According to r2SCAN, Ta<sub>4</sub>Nb<sub>2</sub>C<sub>3</sub> [P3m1, trigonal] has a formation energy of -0.69 eV per atom.
According to PBEsol, TiNb<sub>2</sub>TaC<sub>4</sub> [P2/m, monoclinic] has a formation energy of -0.75 eV per atom.
At the MS1 level, FeAlSn [I4mm] shows a formation energy of -0.02 eV per atom.
According to r2SCAN, Sn2Ge3Te5 [Immm] has a formation energy of -0.09 eV per atom.
According to PBEsol, Ba<sub>2</sub>GeTe<sub>3</sub> [P-3m1, trigonal] has a formation energy of -1.11 eV per atom.
According to r2SCAN, FeGa<sub>5</sub> [I4/mcm, tetragonal] has a formation energy of -0.01 eV per atom.
At the WC level, BaTiAs<sub>2</sub>O<sub>8</sub> [C2/m, monoclinic] (remark: doubtful: it includes the strain energy of another functional's geometry) shows a formation energy of -2.02 eV per atom.
At the RPA@r2SCAN level, Sr<sub>2</sub>TaO<sub>4</sub> [I4/mmm, tetragonal] shows a formation energy of -3.04 eV per atom.
At the vdW-DF3-opt1 level, B<sub>5</sub>PAs<sub>3</sub>Sb [R3m, rhombohedral] (remark: doubtful: it includes the strain energy of another functional's geometry) shows a formation energy of 0.05 eV per atom.
According to RPA@r2SCAN, LaPdIn [P-6m2, hexagonal] has a formation energy of -0.69 eV per atom.
According to r2SCAN, PbZn<sub>4</sub>S<sub>3</sub>Se<sub>2</sub> [C2/m, monoclinic] has a formation energy of -0.60 eV per atom.
At the PBEsol level, BaSe<sub>2</sub>O [P-42<sub>1</sub>m, tetragonal] shows a formation energy of -1.06 eV per atom.